rev-vdW-DF2 gives CH2C(C)CCHCHC* dissociation into CCHCHC* and CH2CC* on Ru(0001) a breaking C–C bond length in the transition state of 1.93 Å, a magnitude of the TS imaginary frequency with the slab atoms held fixed of 341 cm⁻¹, a q_ads(TS), net Bader charge of -1.42 e and a ZPE(TS) − ZPE(reactant state) of -0.07 eV.